{"compound": "InZrY₂O", "space_group": "#123", "system": "neutral antisite zirconium on the yttrium sublattice (Zr_Y), 30-atom cell, from the pure elements", "method": "PET-OMat-S (machine-learned potential)", "E_f [eV]": 0.52}
{"compound": "Pb4Sn3S6Se", "space_group": "Cm", "system": "neutral Pb vacancy (site 1 of 4), 42-atom cell, from the pure elements", "method": "DFT-PBEsol", "remark": "doubtful", "E_f [eV]": 1.10}
{"compound": "Cu₃Ir₂Mo₃", "space_group": "#155", "system": "neutral vacancy on the iridium sublattice (V_Ir), 32-atom cell, from the pure elements", "method": "DFT-HSE06", "remark": "doubtful: it includes the strain energy of another functional's geometry", "E_f [eV]": 3.46}
{"compound": "Ag₃Pt₁₃", "space_group": "#187", "system": "neutral vacancy on the platinum sublattice (V_Pt) (next to 2 Ag and 10 Pt), 48-atom cell, Pt-rich", "method": "mBEEF", "remark": "doubtful: it includes the strain energy of another functional's geometry", "E_f [eV]": 1.10}
{"compound": "VCr3", "space_group": "P4/mmm", "system": "neutral Cr-on-V antisite, 32-atom cell, Cr-rich", "method": "r²SCAN+rVV10", "E_f [eV]": 0.88}
{"compound": "NbAlSrO₅", "space_group": "#15", "system": "neutral vacancy on the aluminum sublattice (V_Al), 32-atom cell, from the pure elements", "method": "DFT-r2SCAN", "E_f [eV]": 12.59}
{"compound": "HgZn2S3", "space_group": "R3", "system": "neutral Hg vacancy (site 2 of 2), 24-atom cell, from the pure elements", "method": "DFT-PBEsol", "E_f [eV]": 2.66}
{"compound": "BiCdSb", "space_group": "#1", "system": "neutral antisite bismuth on the cadmium sublattice (Bi_Cd) (site 2 of 2), 36-atom cell, from the pure elements", "method": "DFT-PBEsol", "E_f [eV]": 0.00}
{"compound": "Sc₄MgCaO₈", "space_group": "#160", "system": "neutral vacancy on the oxygen sublattice (V_O) (next to 4 Sc), 28-atom cell, from the pure elements", "method": "r²SCAN+D3(BJ)", "E_f [eV]": 7.26}
{"compound": "YMg₅", "space_group": "#155", "system": "neutral vacancy on the yttrium sublattice (V_Y), 24-atom cell, Mg-rich", "method": "revTPSS", "remark": "doubtful: it includes the strain energy of another functional's geometry", "E_f [eV]": 0.99}
{"compound": "In₆NiRh₅", "space_group": "#10", "system": "neutral antisite nickel on the indium sublattice (Ni_In) (next to 6 In, 2 Ni and 6 Rh), 24-atom cell, from the pure elements", "method": "optB88-vdW", "remark": "doubtful: it includes the strain energy of another functional's geometry", "E_f [eV]": 0.66}
{"compound": "CrAgRb₂Cl₆", "space_group": "#225", "system": "neutral antisite silver on the chromium sublattice (Ag_Cr), 40-atom cell, from the pure elements", "method": "DFT-r2SCAN", "remark": "doubtful", "E_f [eV]": 3.97}
{"compound": "Mg2BeCd3Te6", "space_group": "P3m1", "system": "neutral Te vacancy (site 6 of 6), 48-atom cell, from the pure elements", "method": "DFT-PBEsol", "E_f [eV]": 2.78}
{"compound": "Ti3Nb3Ir2", "space_group": "Pmm2", "system": "neutral Ir vacancy (site 1 of 2), 32-atom cell, from the pure elements", "method": "r²SCAN+D3(BJ)", "E_f [eV]": 5.70}
{"compound": "W₂SrBaO₈", "space_group": "#119", "system": "neutral vacancy on the oxygen sublattice (V_O) (site 1 of 2), 36-atom cell, from the pure elements", "method": "DFT-HSE06", "E_f [eV]": 5.15}
{"compound": "Ta3Mo5", "space_group": "I4mm", "system": "neutral Ta vacancy (next to 8 Mo and 6 Ta), 32-atom cell, Mo-rich", "method": "DFT-HSE06", "remark": "doubtful: it includes the strain energy of another functional's geometry", "E_f [eV]": 4.60}